{"formula": "La5YAg6", "sg": "Cmmm", "xc": "r2SCAN", "resistivity times mean free path along worst axis [×10⁻¹⁶ Ω m²]": 17.0}
{"formula": "Tl2AlF5", "sg": "Cmcm", "xc": "r2SCAN", "electron density of states mass [m_e]": 0.76, "effective density of conduction states at 300 K [per cm³]": 1.7e+19, "distance to the next conduction band [eV]": 0.93, "hole mass [m_e]": 1.1, "hole density of states mass [m_e]": 1.4, "effective density of valence states at 300 K [per cm³]": 4e+19}
{"formula": "LaBe3As3", "sg": "Pnma", "xc": "r2SCAN", "mean Bader basin volume (La) [Å³]": 21.5, "mean Bader basin volume (Be) [Å³]": 2.7, "mean Bader basin volume (As) [Å³]": 32.1}
{"formula": "FrTl3Br4", "sg": "Cmmm", "xc": "r2SCAN shifted to the HSE06 gap + SOC", "refractive index at 589 nm (along a)": 2.16, "refractive index at 589 nm (along b)": 2.17, "refractive index at 589 nm (along c)": 2.17}